Relaxed structures from a DFT study of these cases:
- the reaction Cu* + PEt3(g) → Cu(PEt3)* at a top Cu atom (originally bonded to 3 Cl) on CuCl(110)
- the reaction Cu(PEt3)* + Cl* → Cu vacancy + CuCl(PEt3)(g) at a top Cu atom (originally bonded to 3 Cl) on CuCl(110)
- the reaction Cu* + Cl* → Cu vacancy + CuCl(g) at a top Cu atom (originally bonded to 3 Cl) on CuCl(110)
- the reaction Cu* + Cl* + PEt3(g) → Cu vacancy + CuCl(PEt3)(g) at a top Cu atom (originally bonded to 3 Cl) on CuCl(110)
- the etch reaction CuCl(s) + PEt3(g) → CuCl(PEt3)(g) of bulk CuCl (F-43m)
- a top Cu atom (originally bonded to 3 Cl) carrying 1 PEt3 on CuCl(110)

They can include metastable forms and reference structures, such as a clean host or a free molecule. Learned potentials proposed many of the starting structures, and made any amorphous part.

A slab (C6Cl40Cu40H15P), relaxed in r2SCAN+rVV10 with the first 32 atoms held:
102
Lattice="13.0353 0 0 -4.3451 12.2898 0 0 0 27.5" pbc="T T F"
Cl 12.092 0.632 6
Cl 7.573 3.756 6.148
Cl -0.889 9.803 6.06
Cl 0.627 3.82 6.333
Cl 3.107 6.953 6.313
Cl 5.099 0.715 6.448
Cl 9.608 7.147 6.45
Cl 5.309 10.296 6.463
Cu 8.016 5.711 7.099
Cu 1.366 5.764 7.077
Cu 10.294 0.225 7.222
Cu 11.758 2.483 7.181
Cu 5.871 2.699 7.224
Cu 3.611 8.974 7.188
Cu -2.691 9.455 7.328
Cu -1.094 11.67 7.266
Cu 2.145 3.43 7.918
Cu 6.045 8.844 7.964
Cu 6.531 0.424 8.143
Cu -1.965 7.074 8.071
Cl 1.945 0.923 8.221
Cl 4.275 4.064 8.2
Cu 4.342 6.754 8.201
Cu 12.612 0.35 8.257
Cu 8.169 3.28 8.26
Cl 10.572 4.003 8.264
Cu -0.366 9.421 8.283
Cl 8.449 10.142 8.255
Cl 1.986 10.181 8.281
Cl 8.697 0.835 8.622
Cl 6.624 6.789 8.587
Cl 0.17 7.002 8.607
Cu 11.848 2.81 9.707
Cu 5.539 2.884 9.7
Cu 3.264 8.94 9.693
Cu -3.204 9.339 9.86
Cu -1.233 12.234 9.89
Cl 1.001 3.764 10.048
Cl 5.409 9.902 10.124
Cl 5.338 0.689 10.236
Cl 9.839 6.985 10.173
Cl 7.563 3.839 10.348
Cl 3.308 6.787 10.326
Cl 11.852 0.642 10.376
Cl -1.061 9.992 10.384
Cu 1.143 5.983 10.673
Cu 5.285 12.085 10.732
Cu 7.824 6.122 10.793
Cl 11.037 3.924 11.827
Cl 4.424 3.678 11.917
Cl 2.278 9.922 11.889
Cl 2.19 0.861 11.951
Cl 8.626 9.983 11.955
Cu 2.137 3.696 12.071
Cl -0.176 7.112 12.191
Cu 6.272 9.479 12.181
Cl 8.419 0.828 12.304
Cu 8.907 4.041 12.334
Cu 10.516 6.302 12.264
Cl 6.326 7.024 12.259
Cu 1.754 12.14 12.342
Cu 0.119 0.233 12.433
Cu 0.15 9.702 12.536
Cu 3.975 5.615 12.835
Cu -0.843 2.54 13.228
Cu 1.476 5.899 13.21
Cu 3.945 9.394 13.248
Cu 8.196 6.33 13.312
Cu 9.702 8.569 13.252
Cu 5.368 11.601 13.258
Cu -0.648 12.007 13.31
Cl 0.863 3.841 13.943
Cl 7.48 4.108 13.985
Cl -1.45 10.026 14.031
Cl 11.672 0.577 14.058
Cl 5.344 0.973 14.129
Cu 5.128 3.492 14.131
Cl 3.13 7.205 14.083
Cl 10.043 6.794 14.504
Cl 5.753 9.756 14.46
H 2.547 1.827 15.26
H 5.834 6.451 15.264
P 4.573 3.821 16.207
H 2.209 4.151 16.227
C 2.422 2.002 16.331
C 5.948 6.314 16.341
H 7.459 2.73 16.358
H 6.909 5.827 16.51
H 1.368 1.851 16.569
C 2.856 3.415 16.708
H 3.843 6.031 16.692
H 5.982 7.304 16.799
H 2.998 1.243 16.864
C 4.781 5.509 16.904
H 5.274 1.701 17.041
C 5.522 2.723 17.34
C 7.034 2.906 17.346
H 7.32 3.911 17.659
H 2.782 3.575 17.79
H 7.492 2.201 18.041
H 4.854 5.409 17.993
H 5.105 2.877 18.342

A slab (C6Cl40Cu40H15P), relaxed in r2SCAN+rVV10 with the first 32 atoms held:
102
Lattice="13.0353 0 0 -4.3451 12.2898 0 0 0 27.5" pbc="T T F"
Cl 12.092 0.632 6
Cl 7.573 3.756 6.148
Cl -0.889 9.803 6.06
Cl 0.627 3.82 6.333
Cl 3.107 6.953 6.313
Cl 5.099 0.715 6.448
Cl 9.608 7.147 6.45
Cl 5.309 10.296 6.463
Cu 8.016 5.711 7.099
Cu 1.366 5.764 7.077
Cu 10.294 0.225 7.222
Cu 11.758 2.483 7.181
Cu 5.871 2.699 7.224
Cu 3.611 8.974 7.188
Cu -2.691 9.455 7.328
Cu -1.094 11.67 7.266
Cu 2.145 3.43 7.918
Cu 6.045 8.844 7.964
Cu 6.531 0.424 8.143
Cu -1.965 7.074 8.071
Cl 1.945 0.923 8.221
Cl 4.275 4.064 8.2
Cu 4.342 6.754 8.201
Cu 12.612 0.35 8.257
Cu 8.169 3.28 8.26
Cl 10.572 4.003 8.264
Cu -0.366 9.421 8.283
Cl 8.449 10.142 8.255
Cl 1.986 10.181 8.281
Cl 8.697 0.835 8.622
Cl 6.624 6.789 8.587
Cl 0.17 7.002 8.607
Cu 11.844 2.809 9.707
Cu 5.554 2.887 9.698
Cu 3.266 8.948 9.694
Cu -3.202 9.337 9.856
Cu -1.231 12.214 9.878
Cl 1.004 3.766 10.036
Cl 5.408 9.907 10.129
Cl 5.334 0.691 10.238
Cl 9.844 6.981 10.175
Cl 3.307 6.797 10.325
Cl 11.837 0.64 10.372
Cl 7.579 3.839 10.351
Cl -1.059 9.982 10.388
Cu 1.148 5.979 10.673
Cu 5.264 12.09 10.742
Cu 7.82 6.127 10.786
Cl 11.101 3.925 11.84
Cl 2.17 0.857 11.928
Cl 4.414 3.677 11.885
Cl 2.272 9.97 11.893
Cl 8.618 9.978 11.955
Cu 2.115 3.654 12.057
Cl -0.154 7.107 12.203
Cu 6.263 9.472 12.187
Cl 8.4 0.826 12.321
Cu 8.97 4.058 12.309
Cu 10.551 6.31 12.262
Cl 6.337 7.021 12.273
Cu 0.103 0.218 12.422
Cu 1.73 12.196 12.374
Cu 0.163 9.731 12.555
Cu 3.976 5.606 12.83
Cu 1.468 5.845 13.206
Cu 9.695 8.56 13.244
Cu 3.934 9.405 13.242
Cu -0.782 2.536 13.251
Cu 8.225 6.332 13.297
Cu 5.363 11.599 13.262
Cu -0.677 12.026 13.308
Cl 7.534 4.105 13.949
Cl 0.941 3.79 13.994
Cl 3.112 7.213 14.046
Cl -1.454 10.033 14.024
Cl 11.661 0.575 14.05
Cl 5.274 1.035 14.15
Cu 5.103 3.5 14.092
Cl 10.063 6.8 14.507
Cl 5.74 9.746 14.464
H 5.078 6.519 15.848
H 2.516 2.372 16.009
P 4.811 4.171 16.136
H 2.561 4.971 16.072
H 6.616 5.718 16.054
H 7.328 2.412 16.23
C 5.608 5.792 16.47
C 3.1 4.328 16.772
C 2.404 2.975 16.913
H 1.336 3.112 17.085
H 5.068 2.057 17.21
C 7.076 2.842 17.199
C 5.57 3.018 17.349
H 7.61 3.79 17.287
H 3.127 4.846 17.735
H 2.808 2.407 17.751
C 5.656 6.248 17.923
H 7.454 2.172 17.973
H 6.15 7.219 17.989
H 4.659 6.36 18.35
H 5.309 3.372 18.353
H 6.217 5.552 18.549

A slab (C6Cl40Cu40H15P), relaxed in r2SCAN+rVV10 with the first 32 atoms held:
102
Lattice="13.0353 0 0 -4.3451 12.2898 0 0 0 27.5" pbc="T T F"
Cl 12.092 0.632 6
Cl 7.573 3.756 6.148
Cl -0.889 9.803 6.06
Cl 0.627 3.82 6.333
Cl 3.107 6.953 6.313
Cl 5.099 0.715 6.448
Cl 9.608 7.147 6.45
Cl 5.309 10.296 6.463
Cu 8.016 5.711 7.099
Cu 1.366 5.764 7.077
Cu 10.294 0.225 7.222
Cu 11.758 2.483 7.181
Cu 5.871 2.699 7.224
Cu 3.611 8.974 7.188
Cu -2.691 9.455 7.328
Cu -1.094 11.67 7.266
Cu 2.145 3.43 7.918
Cu 6.045 8.844 7.964
Cu 6.531 0.424 8.143
Cu -1.965 7.074 8.071
Cl 1.945 0.923 8.221
Cl 4.275 4.064 8.2
Cu 4.342 6.754 8.201
Cu 12.612 0.35 8.257
Cu 8.169 3.28 8.26
Cl 10.572 4.003 8.264
Cu -0.366 9.421 8.283
Cl 8.449 10.142 8.255
Cl 1.986 10.181 8.281
Cl 8.697 0.835 8.622
Cl 6.624 6.789 8.587
Cl 0.17 7.002 8.607
Cu 11.819 2.808 9.716
Cu 5.569 2.92 9.71
Cu 3.273 8.961 9.697
Cu -3.195 9.321 9.847
Cu -1.214 12.198 9.86
Cl 0.986 3.768 10.021
Cl 5.41 9.909 10.127
Cl 5.332 0.711 10.221
Cl 9.862 6.97 10.189
Cl 3.281 6.805 10.313
Cl 11.834 0.64 10.369
Cl 7.607 3.818 10.374
Cl -1.053 9.971 10.393
Cu 1.12 5.969 10.692
Cu 5.257 12.093 10.739
Cu 7.853 6.092 10.798
Cl 4.331 3.712 11.816
Cl 2.175 0.858 11.907
Cl 11.129 3.902 11.893
Cl 2.28 10.018 11.883
Cl 8.624 9.98 11.944
Cu 1.969 3.518 12.061
Cl 6.351 7.015 12.246
Cl -0.151 7.077 12.241
Cu 6.275 9.477 12.18
Cl 8.411 0.84 12.325
Cu 10.548 6.288 12.283
Cu 0.11 0.234 12.41
Cu 8.996 4.009 12.375
Cu 1.735 12.238 12.367
Cu 0.189 9.764 12.564
Cu 3.949 5.687 12.71
Cu 1.457 5.762 13.209
Cu 9.665 8.547 13.235
Cu 3.948 9.424 13.228
Cu -0.63 2.57 13.278
Cu 8.213 6.282 13.316
Cu 5.385 11.613 13.256
Cu -0.657 12.039 13.331
Cl 11.676 0.609 14.031
Cu 4.953 3.608 14.028
Cl 7.543 4.078 13.998
Cl 3.074 7.263 13.966
Cl -1.446 10.052 14.009
Cl 5.24 1.154 14.076
Cl 1.088 3.736 14.139
Cl 10.044 6.82 14.52
Cl 5.76 9.756 14.452
H 6.08 6.36 15.037
P 4.859 4.526 15.996
C 5.689 6.185 16.042
H 2.685 5.484 16.111
H 4.894 6.921 16.179
H 4.676 1.65 16.696
H 6.706 3.215 16.754
H 2.696 3.872 16.783
C 3.233 4.824 16.789
H 7.609 5.669 16.926
H 7.226 7.387 16.945
C 6.801 6.388 17.064
C 5.749 3.474 17.215
C 4.97 2.214 17.582
H 4.068 2.45 18.148
H 5.973 4.062 18.108
H 6.439 6.302 18.09
H 5.585 1.559 18.202
C 3.298 5.419 18.191
H 3.811 6.383 18.194
H 2.29 5.585 18.577
H 3.816 4.761 18.89

A slab (C6Cl40Cu40H15P), relaxed in r2SCAN+rVV10 with the first 32 atoms held:
102
Lattice="13.0353 0 0 -4.3451 12.2898 0 0 0 27.5" pbc="T T F"
Cl 12.092 0.632 6
Cl 7.573 3.756 6.148
Cl -0.889 9.803 6.06
Cl 0.627 3.82 6.333
Cl 3.107 6.953 6.313
Cl 5.099 0.715 6.448
Cl 9.608 7.147 6.45
Cl 5.309 10.296 6.463
Cu 8.016 5.711 7.099
Cu 1.366 5.764 7.077
Cu 10.294 0.225 7.222
Cu 11.758 2.483 7.181
Cu 5.871 2.699 7.224
Cu 3.611 8.974 7.188
Cu -2.691 9.455 7.328
Cu -1.094 11.67 7.266
Cu 2.145 3.43 7.918
Cu 6.045 8.844 7.964
Cu 6.531 0.424 8.143
Cu -1.965 7.074 8.071
Cl 1.945 0.923 8.221
Cl 4.275 4.064 8.2
Cu 4.342 6.754 8.201
Cu 12.612 0.35 8.257
Cu 8.169 3.28 8.26
Cl 10.572 4.003 8.264
Cu -0.366 9.421 8.283
Cl 8.449 10.142 8.255
Cl 1.986 10.181 8.281
Cl 8.697 0.835 8.622
Cl 6.624 6.789 8.587
Cl 0.17 7.002 8.607
Cu 11.839 2.811 9.711
Cu 5.557 2.904 9.703
Cu 3.269 8.944 9.693
Cu -3.207 9.335 9.859
Cu -1.225 12.223 9.879
Cl 1.003 3.762 10.039
Cl 5.409 9.904 10.125
Cl 5.332 0.706 10.228
Cl 9.845 6.98 10.175
Cl 3.301 6.789 10.323
Cl 11.839 0.641 10.371
Cl 7.586 3.83 10.364
Cl -1.063 9.986 10.383
Cu 1.136 5.975 10.677
Cu 5.267 12.091 10.728
Cu 7.836 6.111 10.797
Cl 2.171 0.865 11.923
Cl 4.41 3.703 11.926
Cl 11.1 3.917 11.857
Cl 2.272 9.945 11.873
Cl 8.619 9.98 11.951
Cu 2.092 3.656 12.06
Cl -0.177 7.103 12.196
Cu 6.264 9.476 12.182
Cl 8.397 0.828 12.303
Cu 8.966 4.032 12.34
Cu 10.521 6.298 12.269
Cl 6.332 7.014 12.255
Cu 1.732 12.149 12.35
Cu 0.106 0.237 12.424
Cu 0.159 9.714 12.542
Cu 3.947 5.662 12.79
Cu 1.438 5.85 13.209
Cu 9.687 8.561 13.246
Cu 3.932 9.391 13.24
Cu 5.355 11.607 13.249
Cu -0.738 2.557 13.272
Cu 8.198 6.303 13.315
Cu -0.681 12.004 13.293
Cl 11.66 0.593 14.043
Cl 0.977 3.8 14.038
Cl 7.555 4.079 14.007
Cl 3.072 7.231 14.042
Cl -1.457 10.021 14.019
Cl 5.277 1.017 14.093
Cu 5.12 3.545 14.112
Cl 10.043 6.802 14.509
Cl 5.741 9.766 14.45
H 5.93 6.59 15.129
H 2.437 2.469 16.08
P 4.932 3.954 16.242
C 5.792 6.658 16.21
H 2.798 5.026 16.304
H 4.788 7.048 16.384
H 6.507 7.387 16.595
H 7.027 4.963 16.725
H 6.539 2.279 16.763
H 4.919 1.66 16.912
C 3.272 4.281 16.95
C 5.999 5.306 16.876
C 2.42 3.015 17.025
C 5.555 2.505 17.186
H 1.381 3.264 17.24
H 2.775 2.344 17.808
H 3.386 4.737 17.939
H 5.836 5.379 17.955
C 5.635 2.667 18.701
H 6.376 3.413 18.989
H 4.677 2.963 19.131
H 5.925 1.722 19.164
